| Crystal | Space group | Case | Method | Remark | Result |
|---|---|---|---|---|---|
| ScRh₃(111)/AgCoO₂(0001) contact | - | - | r²SCAN+rVV10 with HSE06 band edges | this method failed a lab check: a barrier's change between two metals on one substrate | electron barrier 1.49 eV; hole barrier 1.31 eV |
| Fm-3m CaTe(100) on Pmn21 Cu2HgSiS4(110) | - | - | r²SCAN+rVV10 with HSE06 band edges | - | valence offset (film less substrate) 0.196 eV; conduction offset (film less substrate) 0.579 eV |
| Ir(111) on top of Sn-terminated CaSnO₃(010) (orthorhombic perovskite type) | - | - | r²SCAN+rVV10 | - | spacing 2.02 Å |
| Y₄C₅(010)/TiSi(210) stack, fit 4 | - | - | r²SCAN+rVV10 | - | work of separation 2.26 J/m²; shortest distance across 1.95 Å; contact potential -1.69 eV |
| phosphorene on HfS2 | - | - | HSE06 with r²SCAN's spin-orbit shift | - | calculated lower sheet's gap 2.01 eV; calculated upper sheet's gap 1.55 eV |
| cubic CdS(100)/K₂HgO₂(001) heterointerface | - | - | r²SCAN+rVV10 with HSE06 band edges | - | valence offset (film less substrate) -0.942 eV; conduction offset (film less substrate) -2.12 eV |
| MoSe₂(0001)/CsCl(100) stack, fit 3 | - | - | r²SCAN+rVV10 | - | work of separation 0.143 J/m²; shortest distance across 3.71 Å; interface dipole 0.401 eV |
| Sm on InP(001) | - | - | DFT (r2SCAN) | - | interface energy -3.92 J/m² |
| Ba₂PCl(011̄2)/Na₃As(101̄0) heterointerface | - | - | r²SCAN+rVV10 with HSE06 band edges | - | valence offset (film less substrate) -0.260 eV; conduction offset (film less substrate) 0.839 eV |
| P-3m1 CaMg2Sb2(0001) on Pn-3m SiC2N4(111) | - | - | r²SCAN+rVV10 | - | shortest distance across 2.13 Å |
| BiOCl on WTeSe | - | - | r²SCAN+rVV10 with HSE06 band edges | this method failed a lab check: barrier for holes | hole barrier from the lower sheet into the upper 2.78 eV |
| Mg₂Ge(111)/Li₂S(111) heterointerface | - | - | r²SCAN+rVV10 with HSE06 band edges | - | valence offset (film less substrate) 2.78 eV; conduction offset (film less substrate) -1.12 eV |
| Al(110)/BaMgF₄(010) contact, fit 2 | - | - | r²SCAN+rVV10 with HSE06 band edges | this method failed a lab check: a barrier's change between two metals on one substrate | electron barrier 2.14 eV; hole barrier 7.32 eV |
| Ge(110)/cubic PbTiO₃(100) stack, fit 3 | - | - | r²SCAN+rVV10 | - | work of separation 0.806 J/m²; shortest distance across 1.91 Å; interface dipole 0.454 eV |
| Pnma PtGe(001) on P63/mmc Mg(10-11), fit 3 | - | - | r²SCAN+rVV10 | - | work of separation 2.36 J/m²; shortest distance across 2.55 Å; contact potential 0.944 eV |
| Cu₂O(110)/PbS(110) heterointerface | - | - | r²SCAN+rVV10 with HSE06 band edges | - | valence offset (film less substrate) -0.0778 eV; conduction offset (film less substrate) 1.43 eV |
| magnesium gallium selenide Mg₃Ga₂Se₆ | C2 | (100) face | DFT (r2SCAN) | - | surface energy 0.51 J/m² |
| ZrSe₂(0001)/Ta₃N₅(001) stack | - | - | r²SCAN+rVV10 | - | work of separation 0.491 J/m²; shortest distance across 2.92 Å; interface dipole 0.214 eV |
| Mg₃Al intermetallic | Pm3̄m | - | DFT (r2SCAN) | - | magnetic moment 0.00 μB per atom |
| 1L-GeS/1L-GaS | - | - | r²SCAN+rVV10 with HSE06 band edges | this method failed a lab check: barrier for holes | hole barrier from the lower sheet into the upper -1.34 eV |
| CsCl(110)/Lu₂O₃(110) stack | - | - | r²SCAN+rVV10 | - | work of separation 0.554 J/m²; shortest distance across 2.68 Å; interface dipole -0.830 eV |
| 4H-SiC/a-La₀.₈B₀.₂O₁.₅ interface | - | - | r²SCAN with hybrid band edges | a learned potential made the glass; this method failed a lab check: barrier for electrons | electron barrier 0.566 eV |
| InP(110)/SiO₂(100) [P4₁2₁2] heterointerface | - | - | r²SCAN+rVV10 with HSE06 band edges | - | valence offset (film less substrate) 2.90 eV; conduction offset (film less substrate) -3.27 eV |
| SrSe(100)/Na₃OCl(100) stack, fit 2 | - | - | r²SCAN+rVV10 | - | work of separation 0.517 J/m²; shortest distance across 2.52 Å; interface dipole 0.839 eV |